Calculated properties

Compound & Symmetry & Functional & Cell parameter a [angstrom] & c-axis lattice parameter [angstrom] & Density [g/cm^3] & Nearest-neighbor distance averaged over all atoms [angstrom] & S–neighbour distance averaged over the 5 closest atoms [angstrom] \\
\hline
FeCu4S4 & I-42m & DFT-r2SCAN & 5.332 & 10.53 & 4.864 & 2.289 & 2.296 \\